DFT results

Cd2Hg3S3Se2 (R-3m) / MS2 (remark: doubtful: it includes the strain energy of another functional's geometry) / enthalpy of formation -0.18 eV per atom
LaYBi2 (P4/mmm) / r2SCAN / enthalpy of formation -1.20 eV per atom
Al6GaP4As3 (R3m), +0.8% biaxial strain in the (0001) plane / r2SCAN / volume per atom 21.7 Å3/atom
C10H18 (P2_1/c) / r2SCAN+D3(BJ) / theoretical min. direct gap 6.621 eV